r2SCAN-L run on tetragonal Mg2CdZn2O5 (space group I-4m2), Li_Cd, 1 in every 5 substituted (remark: doubtful: the moment doesn't fit the electron count, so bands are partly filled on this k-mesh) finished: total magnetization of the cell = 0.553 μB, maximum site-projected spin moment = 0.059 μB
r²SCAN run on CsHgTlCl6 (space group P312), (11-20) surface, 3.4 Å film finished: CBM depth below vacuum = 4.18 eV
LDA run on Ba6PtSb2 (space group P31m), Ge substituting for Sb, 1 in 6 finished: DOS within ~0.4 eV of EF = 0.802 states/eV per atom
MACE-MPA-0+D3(BJ) (machine-learned potential) run on hexagonal Al3As2Sb (space group P63mc) finished: G_Hill = 31.30 GPa, modulus of elasticity (Hill average) = 82.85 GPa, C11 = 116.8 GPa, C12 = 57.84 GPa, C13 = 52.51 GPa, C33 = 147.7 GPa
MACE-MPA-0 (machine-learned potential) run on TiMn2S6, neutral V_S (next to 3 Mn) in a sheet, pure-element reservoirs, 27-atom supercell finished: formation energy = 0.99 eV
r²SCAN run on Sr4Cu2Al3 (space group C2/m), (110) surface, 11.7 Å film finished: E_vac − EF = 2.44 eV
HISS run on trigonal RaAs2O6 (10-11) (space group P-31m), 10.4 Å slab finished: IP = 8.44 eV
HSE06 run on orthorhombic Sc5Co2Te (space group Fmmm), neutral Sc_Co, pure-element reservoirs, 32-atom supercell (remark: doubtful: it includes the strain energy of another functional's geometry) finished: formation energy = 1.42 eV
HSE12s run on monoclinic Sc4Ni2GaGe4 (110) (space group C2/m), 3.8 Å slab finished: computed electronic band gap = 0.00 eV
r2SCAN+SOC run on tetragonal RhCu4Zn5 (101) (space group P4/mmm), 11.6 Å slab (remark: doubtful: it includes the strain energy of another functional's geometry) finished: surface energy per unit area = 1.72 J/m^2
HSE06 run on tetragonal Nb3Au2 (space group I4/mmm), Zn_Au, 1 in every 10 substituted finished: substitution energy = 0.13 eV
PBEsol run on tetragonal Pd9Au2Zn (space group P4/mmm), Cu_Pd (site 1 of 4), 1 in every 18 substituted finished: DOS within ~0.4 eV of EF = 1.011 states/eV per atom